Task: estimate the HSE06 ΔSCF on r2SCAN+rVV10 geometries result for a C atom (bonded to 3 H and C; one of 2 alike) of intact adsorbed SiH3(NEt2) on hydroxylated m-HfO<sub>2</sub>(-111) with terminal and bridging OH coverages of 2.3 and 2.3 nm⁻² (coverage 0.76 per nm²) (remark: not checked against measurements).
Answer: core-level C 1s binding-energy shift (relative to C bonded to 3 H and C in gaseous SiH3(NEt2)) -0.95 eV

Q: What does HSE06 ΔSCF give for a C atom (bonded to 3 Si at 1.79 to 1.81 Å; 2.8 Å from the defect's centre; 0.8 Å into the 4H-SiC from the interface) at C on Si's site (charge -1; spin moment 1 μB; 2.3 Å into the 4H-SiC from the interface) in a stack of SiO<sub>2</sub> on (1-100)-oriented SiC (4H polytype) (remark: atoms' shifts narrowly missed their lab check; one small model of the interface; the mean of any spin-split line)?
A: The core-level C 1s binding-energy shift (relative to the same atom without the defect) is -2.47 eV.